Simulation summary

formula  space group  system  theory  remark  result
GaAl3As4  No. 156  neutral Al-site vacancy (V(Al)) (site 6 of 6), supercell of 64 atoms  r2SCAN meta-GGA  doubtful: the moment doesn't fit the electron count, so bands are partly filled on this k-mesh  total spin moment per cell 1.206 μ_B; largest local spin magnetic moment μ_spin 0.309 μ_B
tetragonal strontium hafnium oxide  No. 140  Mg substitutional on Hf (Mg(Hf)), sublattice concentration 1/8  TM  -  total spin moment per cell 2 μ_B; largest local spin magnetic moment μ_spin 0.193 μ_B
ReCl3  R-3m  S substituting for Cl (site 3 of 3), 1 in 18  HISS  -  total spin moment per cell 1 μ_B
Cs4Cu2SbBi  No. 38  Zn substitutional on Cu (Zn(Cu)), 12.5% Zn doping  r²SCAN+D4  -  total spin moment per cell 1 μ_B; largest local spin magnetic moment μ_spin 0.090 μ_B